DFT results

At the ωB97M-V/SMD//B3LYP-D4 level, hydrolytic Si–F scission in Si(OH)F2-F by H3O⁺ under acidic aqueous conditions (microsolvated by 3 extra waters, 1 mol/L etchant, associative route) (remark: this method missed its lab check; probably too high, as the hydronium must stay beside the bond) shows an E_elec(PC) rel. to isolated reactants of -5.3 kJ mol⁻¹.
At the ωB97M-V/SMD//B3LYP-D4 level, the aqueous cleavage of the Hf-N bond of Hf(OH)3-NH2 (a cluster model of the oxidised surface of a nitride of Hf) by HF2⁻ (3 further explicit waters, etchant at 1 mol/L, a path on which the metal first binds the new group) (remark: this method missed its lab check; includes the metal's uptake of water; the metal may hold too few waters) shows an E_elec(PC) rel. to isolated reactants of -248.4 kJ mol⁻¹.
At the ωB97M-V/SMD//B3LYP-D4 level, the aqueous cleavage of the Si-O bond of SiF2-O in the ring SiF2O(SiH2O)2 (a cluster model of strained SiO2) by water (model with 3 extra explicit waters, reacting associatively in pure water) (remark: this method missed its lab check) shows an E_elec(PC) rel. to isolated reactants of -40.7 kJ mol⁻¹.
According to ωB97M-V/SMD//B3LYP-D4, the aqueous cleavage of the Ge-H bond of GeH(GeH3)(OH)-H (a cluster model of germanium) by OH⁻ (3 further explicit waters, etchant at 1 mol/L, associative path) (remark: this method missed its lab check) has an E_elec(PC) rel. to isolated reactants of -39.9 kJ mol⁻¹.
According to ωB97M-V/SMD//B3LYP-D4, the aqueous oxidation of the Si-Si bond of SiF-Si across the dimer of a nine-atom cage cut from Si(100) and capped with H (a cluster model of silicon) by HO2⁻ (3 further explicit waters, etchant at 1 mol/L, multistep oxidation) (remark: this method missed its lab check) has an E_elec(PC) rel. to isolated reactants of -589.3 kJ mol⁻¹.
At the ωB97M-V/SMD//B3LYP-D4 level, the aqueous cleavage of the Si-Si bond of Si(OSiH3)(SiH3)2-SiH3 (a cluster model of silicon under its native oxide) by water (3 further explicit waters, in pure water, associative path) (remark: this method missed its lab check) shows an E_elec(PC) rel. to isolated reactants of -113.2 kJ mol⁻¹.
At the ωB97M-V/SMD//B3LYP-D4 level, the aqueous cleavage of the Si-Si bond of SiH(GeH3)(SiH3)-SiH3 (a cluster model of SiGe) by OH⁻ (3 further explicit waters, etchant at 1 mol/L, associative path) (remark: this method missed its lab check) shows an E_elec(PC) rel. to isolated reactants of -117.4 kJ mol⁻¹.
At the ωB97M-V/SMD//B3LYP-D4 level, the aqueous cleavage of the Ge-O bond of GeCl3-OGeH3 (a cluster model of GeO2) by HF (3 further explicit waters, etchant at 1 mol/L, associative path) (remark: this method missed its lab check) shows an E_elec(PC) rel. to isolated reactants of -47.8 kJ mol⁻¹.
According to ωB97M-V/SMD//B3LYP-D4, H3O⁺-assisted hydrolysis of Si(NH2)3–CH2SiH3 (a cluster mimicking SiCN) at the Si–C bond in water (microsolvated by 3 extra waters, 1 mol/L etchant, associative route) (remark: this method missed its lab check) has an E_elec(PC) rel. to isolated reactants of -251.4 kJ mol⁻¹.
At the ωB97M-V/SMD//B3LYP-D4 level, the breaking of the silicon–germanium bond of Si(GeH3)(OH)2-GeH3, a cluster mimicking SiGe, by the F⁻ anion with the NH4⁺ cation in water (associative route in 1 M pre-associated etchant with 3 extra explicit solvent waters) (remark: this method missed its lab check) shows an E_elec(PC) rel. to isolated reactants of -133.2 kJ mol⁻¹.
At the ωB97M-V/SMD//B3LYP-D4 level, Si-Si scission by F⁻(aq) (Si model cluster: SiH2(OH)-SiH3) (microsolvated by 3 extra waters, 1 mol/L etchant, associative route) (remark: this method missed its lab check) shows an E_elec(PC) rel. to isolated reactants of -129.0 kJ mol⁻¹.
At the ωB97M-V/SMD//B3LYP-D4 level, the aqueous cleavage of the Si-O bond of Si(OSi(OH)3)F2-OSi(OH)3 (a cluster model of SiO2) by HF (microsolvated by 3 extra waters, 1 mol/L etchant, associative route) (remark: this method missed its lab check) shows an E_elec(PC) rel. to isolated reactants of -53.6 kJ mol⁻¹.
According to ωB97M-V/SMD//B3LYP-D4, Si nitride Si-N bond cleavage by OH⁻ (Si(NHSiH3)2(OH)-NHSiH3 cluster, aqueous phase) (microsolvated by 3 extra waters, 1 mol/L etchant, associative route) (remark: this method missed its lab check) has an E_elec(PC) rel. to isolated reactants of -102.2 kJ mol⁻¹.
According to ωB97M-V/SMD//B3LYP-D4, the Si-Si bond-breaking attack of OH⁻(aq) on the Si(OH)3-SiH3 cluster model of silicon (1 further explicit water, etchant at 1 mol/L, associative path) (remark: this method missed its lab check; with so few waters the separated reactants lie too high, so the etchant seems too reactive) has an E_elec(PC) rel. to isolated reactants of -183.7 kJ mol⁻¹.
According to ωB97M-V/SMD//B3LYP-D4, the aqueous cleavage of the Sn-O bond of Sn(CH3)(OH)2-OSn(OH)2CH3 (a cluster model of a tin-oxo resist) by H2O2 (keeping its O-O bond) (3 further explicit waters, etchant at 1 mol/L, a path on which the metal first binds the new group) (remark: this method missed its lab check; includes the metal's uptake of water; the metal may hold too few waters; forms with a further bridge, which can be much lower, were left out) has an E_elec(PC) rel. to isolated reactants of -62.9 kJ mol⁻¹.
At the ωB97M-V/SMD//B3LYP-D4 level, Ge–Ge bond scission by OH⁻ in water for the germanium model cluster GeH(GeH3)(OH)–GeH3 (microsolvated by 3 extra waters, 1 mol/L etchant, associative route) (remark: this method missed its lab check) shows an E_elec(PC) rel. to isolated reactants of -43.4 kJ mol⁻¹.